Simulation summary

The reaction SiCl2(g) + Cl* → SiCl3* (insertion in a surface bond) at a surface Si atom on Cl-covered Si(001)-2×1, with one Ge atom just under the site (2.36 nm² cell) was studied in r2SCAN+rVV10 (remark: not checked against measurements), where its E_a from the adsorbed state equals 0.30 eV, its ΔE‡ measured from the infinitely separated reactants equals 0.03 eV, its activation energy for the back reaction equals 1.70 eV and its energetic span δE, max(E_j − E_i) with state j after state i equals 0.30 eV.
Within r2SCAN+rVV10, the reaction Cl* + H* → HCl(g) (recombinative desorption; both atoms leave one Si atom) with both atoms from the first of two neighbouring top atoms that aren't dimerised (SiH-Cl and SiH-H) on otherwise H-covered Si(001)-2×1 under −1.5% in-plane strain (periodic surface cell, 2.29 nm²) (remark: this method missed its lab check on barriers) is found to have an activation energy of 2.64 eV and an E_b,rev referenced to the adsorbed products of 0.51 eV.
The etch step (*O)3SiF + FNO(g) → (*O)2SiF2 + *ONO (FNO breaking the Si-O back bond) on α-cristobalite SiO2(101) with 4.9 single silanols per nm² (1.63 nm² cell) was studied in rev-vdW-DF2//r2SCAN+rVV10 (remark: r2SCAN+rVV10 missed its lab check on barriers; a lower path may exist), where its E_a from the adsorbed state equals 0.86 eV, its relative energy of the transition state, with the separated reactants as zero equals 0.41 eV, its energy barrier for the back reaction equals 0.02 eV and its highest overall barrier between any state and a later state on the energy profile equals 0.86 eV.
The reaction O-H* + Ir(acac)3 → O-Ir(acac)2* + Hacac (first ligand exchange) on hydroxylated α-Al2O3(0001) with 15.3 bridging OH/nm² (periodic surface cell, 1.37 nm²) was studied in RPBE//r2SCAN+rVV10 (remark: r2SCAN+rVV10 missed its lab check on barriers; a higher saddle may lie on the way; crowded by its periodic images), where its E_a from the adsorbed state equals 1.33 eV and its E_b,rev referenced to the adsorbed products equals 0.07 eV.
The etch step (*Ge)2(*GeH)GeH + CF2(g) → (*Ge)(*GeH)GeH-CF2-*Ge (CF2 inserting into the Ge-Ge back bond) on Ge(100)-(2×1), with one H on each dimer atom (1.28 nm² cell) was studied in HSE06-D3(BJ)//r2SCAN+rVV10 with a ωB97M-V cluster correction (remark: r2SCAN+rVV10 missed its lab check on barriers), where its E_a (from the adsorbed state) equals 0.96 eV, its transition-state energy minus the sum of the isolated reactant energies equals 0.77 eV, its energy barrier for the reverse reaction equals 2.07 eV and its overall barrier height (largest energy of any state relative to any preceding state) equals 0.96 eV.
Within rev-vdW-DF2 on r2SCAN+rVV10 geometries, the reaction Si-N + HBr → Si-Br + H-N of one molecule with one Si-N bond in hydrogenated amorphous silicon carbonitride (a-SiCN:H, 39 at.% H, Si36N22C28H54 cell) (mean value for 3 representative bonds) (remark: barely checked against measurements; the glass is a bond-switching model; probably about 0.2 eV too low, to judge by coupled cluster on molecules; many such bonds gave no path; at some sites the molecule is no longer intact at the start) is found to have an E_TS − E(lowest state of the molecule beside the bond) of 0.73 eV.
Within HSE06-D3(BJ)//r2SCAN+rVV10, the reaction NH3(g) → NH2* + H* (dissociative adsorption; NH2 goes to the Al atom and H to the N atom) at two bonded surface atoms (bare Al and bare N) on AlN(10-10) clean surface (periodic surface cell, 1.23 nm²) (remark: r2SCAN+rVV10 missed its lab check on barriers) is found to have an E_a from the adsorbed state of 0.78 eV, a ΔE‡ measured from the infinitely separated reactants of -1.18 eV and an activation energy for the back reaction of 1.35 eV.
Within rev-vdW-DF2//r2SCAN+rVV10, the etch step *HfBr2 + HBr(g) → *HfBr2-Br + H (on 1 O) (HBr splitting its H-Br bond; once the site has reacted with 2 HBr) on a-HfO2 surface, no adsorbates (1.19 nm^2 surface supercell) (remark: not checked against measurements; a barrierless path may exist; a higher saddle may lie on the way; one patch of a glass that a learned potential made) is found to have an E_a (relative to an intermediate) of 1.36 eV and a relative energy of the transition state, with the separated reactants as zero of -0.19 eV.
Within rev-vdW-DF2//r2SCAN+rVV10, the reaction O-H* + MoO2Cl2 → O-MoOCl2(OH)* on SiC (4H polytype, (0001) surface, one OH bound to each top Si) (simulation cell cross-section 0.98 nm²) (remark: r2SCAN+rVV10 missed its lab check on barriers; a higher saddle may lie on the way; a lower path may exist; an unconfirmed saddle; on the hexagonally stacked one of this polytype's two terraces) is found to have an activation barrier relative to the adsorbed state of 1.54 eV and a transition-state level, with the zero of energy at the separated reactants of 1.21 eV.
Within optB88-vdW//r2SCAN+rVV10, the reaction [CH2O3S]H* + RuO4 → [CH2O3S]ORuO2(OH)* at a full inhibitor layer of methanesulfonic acid (bound by MeSO3H → CH3SO3* + ½ H2; 5.4 per nm²) on bare Cu(111) surface (simulation cell cross-section 1.48 nm²) (remark: not checked against measurements; an unconfirmed saddle; the adsorbed precursor is ionized, so this holds only at about one per cell; the reference layer relaxed to a lower form) is found to have an activation barrier relative to the adsorbed state of 1.52 eV.
The etch step (*N)SiF3 + HCOOH(g) → *NH + SiF3(OCHO)(g) (HCOOH breaking the last Si-N back bond; once the site has reacted with 2 HF) on β-Si3N4 (0001) slab with 6.0 surface NH2 and 6.0 surface NH per square nanometer (1.50 nm^2 surface supercell) was studied in rev-vdW-DF2//r2SCAN+rVV10 (remark: r2SCAN+rVV10 missed its lab check on barriers), where its E_a from the adsorbed state equals 0.79 eV, its relative energy of the transition state, with the separated reactants as zero equals 0.13 eV, its activation energy of the reverse reaction, measured from an intermediate equals 1.08 eV and its largest cumulative energy rise from any state to a later one on the reaction and desorption pathway equals 0.83 eV.
The reaction Ru(chd)(CO)3 → C9H7O3Ru* + H* (by C-H scission, on the surface's metal atoms; Ru(chd)(CO)3 = tricarbonyl(1,3-cyclohexadiene)ruthenium) at a full inhibitor layer of acetylacetone (enol) (bound by Hacac → C5H7O2* + ½ H2; 3.4 per nm²) on bare TiN(100) (1.78 nm² cell) was studied in optB88-vdW//r2SCAN+rVV10 (remark: not checked against measurements; from a constrained structure, not a true saddle; its electronic state is in doubt), where its activation barrier relative to the adsorbed state equals 5.29 eV.